Computed values

MoTiSe2Te2 [#156]
functional: r²SCAN+D3(BJ)
electronic density of states near the Fermi level (within about 0.2 eV): 0.235 states/eV per atom

intermetallic TaCo [#221]
functional: PET-OMat-S (machine-learned potential)
remark: not the ground state
cell volume per atom: 14.6 Å³ per atom

Zn2SnSiO6 [#146], (11-20) plane strained biaxially by +1%
functional: DFT (LDA)
direction-averaged hole mass m_h (harmonic mean): 2.460 mₑ
energy difference ΔE with respect to the unstrained lattice: 2.171 meV per atom
mean biaxial stress (tension positive): 3.546 GPa

ordered InSe0.75S0.25 [#156]
functional: DFT (LDA)
remark: doubtful: it includes the strain energy of another functional's geometry
E_form: -0.52 eV atom⁻¹

ordered In0.5Al1.5O3 [#148]
functional: HSE06@PBE
calculated lowest direct band-gap energy E_dir: 5.321 eV

wurtzite GaSb [P63mc]
functional: MACE-MPA-0 (machine-learned potential)
cell volume per atom: 29.7 Å³ per atom

Li2VNbO6 (lithium vanadium niobium oxide) [#148]
functional: MACE-MPA-0+D3(BJ) (machine-learned potential)
cell volume per atom: 10.1 Å³ per atom

wurtzite aluminum antimonide, (0001) plane strained biaxially by +2.4%
functional: MACE-MPA-0 (machine-learned potential)
energy difference ΔE with respect to the unstrained lattice: 10.64 meV per atom
mean biaxial stress (tension positive): 2.283 GPa

TaNbVC2 (tantalum niobium vanadium carbide) [#160], +2.25% uniaxial deformation along [0001]
functional: DFT-PBE
electronic density of states near the Fermi level (within about 0.2 eV): 0.426 states/eV per atom
energy difference ΔE with respect to the unstrained lattice: 6.715 meV per atom
longitudinal stress in uniaxial tension (+) or compression (−): 7.808 GPa

HfSi5N8 [Pm]
functional: DFT-PBEsol
cell volume per atom: 11.4 Å³ per atom

VMoSi2 (vanadium molybdenum silicide) [#47]
functional: PET-MAD-S 1.6 (machine-learned potential)
arithmetic mean of the Voigt and Reuss shear moduli: 78.33 GPa
VRH Young's modulus: 205.0 GPa
isotropic Poisson ratio (VRH): 0.309
longitudinal wave velocity of the polycrystalline aggregate: 6.703 km/s
aggregate shear-wave velocity V_S: 3.526 km/s
Debye temperature from elastic constants: 494.5 K

Sn4S2TeSe [Pm], +1.2% biaxial strain in the (001) plane
functional: optB88-vdW
remark: doubtful: the k-points may have missed a band edge, or a crossing of bands
electron band mass: 0.37 mₑ

intermetallic Ru2Co4InAl [#166], same cell size and shape as Fe2Co4InAl
functional: DFT (LDA)
total magnetic moment per atom: 0.89 μB/atom

Hf5CN4 [#12], -1.5% axial strain along [010] at fixed cross-section
functional: DFT-PBE
electronic density of states near the Fermi level (within about 0.2 eV): 0.274 states/eV per atom
energy difference ΔE with respect to the unstrained lattice: 4.247 meV per atom
longitudinal stress in uniaxial tension (+) or compression (−): -7.632 GPa

Sc2CS [#160]
functional: PET-MAD-S 1.6 (machine-learned potential)
arithmetic mean of the Voigt and Reuss shear moduli: 19.20 GPa
VRH Young's modulus: 53.29 GPa
second-order elastic constant C11: 118.3 GPa
second-order elastic constant C12: 60.57 GPa
second-order elastic constant C13: 49.36 GPa
second-order elastic constant C33: 158.5 GPa

In2GaAlO6 (indium gallium aluminum oxide) [#187]
functional: DFT-r2SCAN
calculated band gap: 2.51 eV